Calculated properties

compound	space group	case	method	remark	result
Mg2Ir5GaB2	P4/mbm	In substituting for Ga, 1 in 4	HSE06	doubtful	density of states within about 0.4 eV of the Fermi energy 0.204 states/eV per atom
HfTaNbWC4	Cm	-	vdW-DF-cx	-	density of states within about 0.4 eV of the Fermi energy 0.316 states/eV per atom; energy relative to the composition-weighted average of HfNb₂WC₄ and HfTa₂WC₄ in their Cm forms -1.409 meV/atom
CoPt3Ni4	Cm	Pb substituting for Pt (site 3 of 3), 1 in 12	PBEsol	-	density of states within about 0.4 eV of the Fermi energy 1.339 states/eV per atom; electron spin polarization in an energy window around EF -49.38 %; net magnetic moment of the simulation cell (spin only) 20.55 Bohr magnetons; maximum atom-resolved spin moment 1.891 Bohr magnetons
GaTi₄S₈	F4̄3m	-	r2SCAN	-	density of states within about 0.4 eV of the Fermi energy 0.639 states/eV per atom